DFT results

substitutional C at a top-layer Si site of the Si/Ti-terminated TiSi(210) surface, axes b < c < a
functional: RPBE on rescaled rev-vdW-DF2 geometries
remark: the same calculation in rev-vdW-DF2 missed its lab check on pure metals
substitution energy of C for Si (C referenced to gas-phase CH$_4$ minus 2 H$_2$, Si to solid Si): 2.85 eV
energy of the impurity at this site relative to the same kind of site 5.0 Å deep (negative means more stable here): -0.49 eV

ZnInGaO$_4$ (R3m), Pt at the In position, modeled as ordered, charge state q = +1
functional: r2SCAN
nearest-neighbor Pt–O distance (6 O atoms): 2.05 Å
Pt–O bond-stretching force constant (6 nearest O neighbours): 9.9 eV/Å²